At the rev-vdW-DF2 level, adsorbed RhCl(CO)2 on Rh(211) with preadsorbed H at 11.2 atoms/nm² (simulation cell of 1.07 nm² in the surface plane) shows a Bader net charge Q_ads of -0.35 e, an adsorbate-induced work function change of 0.35 eV and a largest harmonic frequency of the adsorbed species of 2006 cm^-1.